DFT results

Calculations on hexagonal ZnCsAs [P6_3/mmc, no. 194] with PET-OMat-S (machine-learned potential) yield a volume per atom of 32 A^3/atom.